Computed values

1. methylated a-SiO2 representing SiOCH, with surface densities of 2.8 nm⁻² for Si-CH3 and 1.4 nm⁻² for OH, reaction Ru(tmm)(CO)3 → Ru(tmm)(CO)2* + CO (Ru(tmm)(CO)3 = tricarbonyl(trimethylenemethane)ruthenium) at a full inhibitor layer of tris(dimethylamino)(methyl)silane (bound by SiMe(NMe2)3 + H* → SiC5H15N2* + C2H7N; 0.7 per nm²), supercell area 1.45 nm², p_gas = 10 Pa: transition-state theory on ωB97M-V//r²SCAN+rVV10 (remark: not checked against measurements; one patch of a glass that a learned potential made; the slab may have a lower form; with estimated vibrations) base-10 logarithm of the per-site net rate in s⁻¹ at 150 °C, assuming no competing reactions -15.0, base-10 logarithm of the per-site net rate in s⁻¹ at 250 °C, assuming no competing reactions -12.3, base-10 logarithm of the per-site net rate in s⁻¹ at 350 °C, assuming no competing reactions -10.4
2. bare tungsten(110), reaction Mo(CO)6 → Mo(CO)5* + CO* at a full inhibitor layer of 1,2,4-triazole (bound by triazole → C2H3N3*; 2.7 per nm²), supercell area 1.48 nm², p_gas = 10 Pa: transition-state theory on r²SCAN+rVV10 (remark: not checked against measurements; an unconfirmed saddle; the product can fall back, so it assumes a further step that takes 1 s; with estimated vibrations) base-10 logarithm of the per-site net rate in s⁻¹ at 150 °C, assuming no competing reactions 4.2, base-10 logarithm of the per-site net rate in s⁻¹ at 250 °C, assuming no competing reactions 1.4, base-10 logarithm of the per-site net rate in s⁻¹ at 350 °C, assuming no competing reactions -1.3
3. amorphous Al2O3 with 7.2 OH/nm², reaction MoF6 → MoF5* + F* at a full inhibitor layer of ethanol (bound by EtOH + OH* → C2H5O* + H2O; 5.4 per nm²), supercell area 1.11 nm², p_gas = 10 Pa: transition-state theory on HSE06-D3(BJ)//r²SCAN+rVV10 (remark: not checked against measurements; one patch of a glass that a learned potential made; the product can fall back, so it assumes a further step that takes 1 s; the slab has a lower form; with estimated vibrations) base-10 logarithm of the per-site net rate in s⁻¹ at 250 °C, assuming no competing reactions -17.3, base-10 logarithm of the per-site net rate in s⁻¹ at 400 °C, assuming no competing reactions -16.3, base-10 logarithm of the per-site net rate in s⁻¹ at 550 °C, assuming no competing reactions -15.6
4. bare Ru(0001), reaction Ru(tmm)(CO)3 → C7H5O3Ru* + H* (by C-H scission; Ru(tmm)(CO)3 = tricarbonyl(trimethylenemethane)ruthenium) at a full inhibitor layer of 1-hexyne (bound by BuCCH → C6H9* + ½ H2; 6.3 per nm²), less one molecule per cell,, 1.57 nm² cell, gas at 10 Pa: transition-state theory on r²SCAN+rVV10 (remark: not checked against measurements; assumes that the H is carried off; with estimated vibrations) base-10 logarithm of the per-site net rate in s⁻¹ at 150 °C, assuming no competing reactions -24.1, base-10 logarithm of the per-site net rate in s⁻¹ at 250 °C, assuming no competing reactions -19.8, base-10 logarithm of the per-site net rate in s⁻¹ at 350 °C, assuming no competing reactions -16.8
5. amorphous HfO2 with 6.7 OH/nm², reaction O-H* + Hf(NEtMe)4 → O-Hf(NEtMe)3* + HNEtMe (Hf(NEtMe)4 = tetrakis(ethylmethylamido)hafnium) at a full inhibitor layer of acetylacetone (enol) (bound by Hacac + OH* → C5H7O2* + H2O; 3.3 per nm²), less one molecule per cell,, supercell area 1.19 nm², p_gas = 10 Pa: transition-state theory on r²SCAN+rVV10 (remark: not checked against measurements; crowded by its periodic images; one patch of a glass that a learned potential made; with estimated vibrations) base-10 logarithm of the per-site net rate in s⁻¹ at 150 °C, assuming no competing reactions -17.8, base-10 logarithm of the per-site net rate in s⁻¹ at 250 °C, assuming no competing reactions -16.1, base-10 logarithm of the per-site net rate in s⁻¹ at 350 °C, assuming no competing reactions -14.9
6. hydroxylated monoclinic ZrO2 (-111) surface with a bridging OH density of 4.5 nm⁻², reaction C6H11* + H2 → C6H12 + H* at a full inhibitor layer of 3-hexyne (bound by hexyne + H* → C6H11*; 3.0 per nm²), supercell area 1.33 nm², p_gas = 10 Pa: transition-state theory on r²SCAN+rVV10 (remark: this method missed its lab check on layers' densities and losses; the adsorbed and transition states count from slightly different forms of the surface; the reference surface relaxed to a lower form; with estimated vibrations) base-10 logarithm of the per-site net rate in s⁻¹ at 150 °C, assuming no competing reactions -31.1, base-10 logarithm of the per-site net rate in s⁻¹ at 250 °C, assuming no competing reactions -24.8, base-10 logarithm of the per-site net rate in s⁻¹ at 350 °C, assuming no competing reactions -20.5, base-10 logarithm of the per-site net rate in s⁻¹ at 450 °C, assuming no competing reactions -17.4
7. bare Cu(111), reaction CoCp2 → Co(C5H5)* + C5H5* (CoCp2 = bis(cyclopentadienyl)cobalt) at a full inhibitor layer of butanethiol (bound by BuSH → C4H9S* + ½ H2; 6.1 per nm²), less one molecule per cell,, 1.48 nm² cell, gas at 10 Pa: transition-state theory on rev-vdW-DF2//r²SCAN+rVV10 (remark: not checked against measurements; a surface atom is drawn up, over an unknown barrier; from a constrained structure, not a true saddle; the final products' energy is unknown; with estimated vibrations) base-10 logarithm of the per-site net rate in s⁻¹ at 150 °C, assuming no competing reactions -42.7, base-10 logarithm of the per-site net rate in s⁻¹ at 250 °C, assuming no competing reactions -34.5, base-10 logarithm of the per-site net rate in s⁻¹ at 350 °C, assuming no competing reactions -28.9
8. β-Si3N4(0001) with 6.0 OH and 6.0 NH per nm², reaction Hacac → acac* + H* (by O-H scission, opening one of the surface's Si-N bonds; Hacac = acetylacetone (enol)), 1.50 nm² cell, gas at 10 Pa: transition-state theory on ωB97M-V//r²SCAN+rVV10 (remark: r2SCAN+rVV10 missed its lab check on sticking probabilities; the product can fall back, so it assumes a further step that takes 1 s; the slab has a lower form; with estimated vibrations) base-10 logarithm of the per-site net rate in s⁻¹ at 150 °C, assuming no competing reactions -22.2, base-10 logarithm of the per-site net rate in s⁻¹ at 250 °C, assuming no competing reactions -20.7, base-10 logarithm of the per-site net rate in s⁻¹ at 350 °C, assuming no competing reactions -19.7, base-10 logarithm of the per-site net rate in s⁻¹ at 450 °C, assuming no competing reactions -19.0
9. clean TiN(100), reaction triazole → C2H2N3* + H* (by N-H scission, with the H going to the surface's N; triazole = 1,2,4-triazole), supercell area 1.16 nm², p_gas = 10 Pa: transition-state theory on optB88-vdW//r²SCAN+rVV10 (remark: r2SCAN+rVV10 missed its lab check on sticking probabilities; the product can fall back, so it assumes a further step that takes 1 s) base-10 logarithm of the per-site net rate in s⁻¹ at 150 °C, assuming no competing reactions 1.2, base-10 logarithm of the per-site net rate in s⁻¹ at 250 °C, assuming no competing reactions -1.4, base-10 logarithm of the per-site net rate in s⁻¹ at 350 °C, assuming no competing reactions -3.3, base-10 logarithm of the per-site net rate in s⁻¹ at 450 °C, assuming no competing reactions -4.6
10. amorphous MoO3 with 4.1 × 10¹⁴ OH/cm² (model of Mo native oxide), reaction [C2H3O2]* + Ru(tmm)(CO)3 → [C2H3O2]Ru(tmm)(CO)2* + CO (Ru(tmm)(CO)3 = tricarbonyl(trimethylenemethane)ruthenium) at a full inhibitor layer of acetic acid (bound by AcOH + OH* → C2H3O2* + H2O; 4.1 per nm²), less one molecule per cell,, supercell area 1.46 nm², p_gas = 10 Pa: transition-state theory on r²SCAN+rVV10 (remark: not checked against measurements; a structure isn't fully relaxed; an unconfirmed saddle; one patch of a glass that a learned potential made; the reference layer relaxed to a lower form; with estimated vibrations) base-10 logarithm of the per-site net rate in s⁻¹ at 150 °C, assuming no competing reactions -15.7, base-10 logarithm of the per-site net rate in s⁻¹ at 250 °C, assuming no competing reactions -12.8, base-10 logarithm of the per-site net rate in s⁻¹ at 350 °C, assuming no competing reactions -10.8
11. molybdenum (110) surface with an ordered (2×1) oxygen adlayer in three-fold hollows at half-monolayer coverage, reaction Ru(dmbd)(CO)3 → C9H9O3Ru* + H* (by C-H scission, on the surface's metal atoms; Ru(dmbd)(CO)3 = tricarbonyl(2,3-dimethylbutadiene)ruthenium), supercell area 1.12 nm², p_gas = 10 Pa: transition-state theory on r²SCAN+rVV10 (remark: this method missed its lab check on sticking probabilities; assumes that the H is carried off; includes a rearrangement of the surface; with estimated vibrations) base-10 logarithm of the per-site net rate in s⁻¹ at 150 °C, assuming no competing reactions -8.2, base-10 logarithm of the per-site net rate in s⁻¹ at 250 °C, assuming no competing reactions -4.1, base-10 logarithm of the per-site net rate in s⁻¹ at 350 °C, assuming no competing reactions -1.3, base-10 logarithm of the per-site net rate in s⁻¹ at 450 °C, assuming no competing reactions -0.2
12. amorphous Si2N2O with 1.7 NH2, 3.4 OH and 3.4 NH per nm², reaction N-H* + Si3H8 → N-SiH(SiH3)2* + H2, 1.18 nm² cell, gas at 10 Pa: transition-state theory on ωB97M-V//r²SCAN+rVV10 (remark: r2SCAN+rVV10 missed its lab check on sticking probabilities; its edge-sharing tetrahedra may be unusually reactive; one patch of a glass that a learned potential made; the slab has a lower form; with estimated vibrations) base-10 logarithm of the per-site net rate in s⁻¹ at 150 °C, assuming no competing reactions -14.9, base-10 logarithm of the per-site net rate in s⁻¹ at 250 °C, assuming no competing reactions -12.3, base-10 logarithm of the per-site net rate in s⁻¹ at 350 °C, assuming no competing reactions -10.5, base-10 logarithm of the per-site net rate in s⁻¹ at 450 °C, assuming no competing reactions -9.3
13. bare platinum(111), reaction HfCl4 → HfCl3* + Cl* at a full inhibitor layer of aniline (bound by aniline → aniline*; 1.8 per nm²), supercell area 1.67 nm², p_gas = 10 Pa: transition-state theory on optB88-vdW//r²SCAN+rVV10 (remark: not checked against measurements; from a constrained structure, not a true saddle; the product can fall back, so it assumes a further step that takes 1 s; the top may be a constrained point on the way into the layer; with estimated vibrations) base-10 logarithm of the per-site net rate in s⁻¹ at 150 °C, assuming no competing reactions 4.1, base-10 logarithm of the per-site net rate in s⁻¹ at 250 °C, assuming no competing reactions 3.8, base-10 logarithm of the per-site net rate in s⁻¹ at 350 °C, assuming no competing reactions 1.5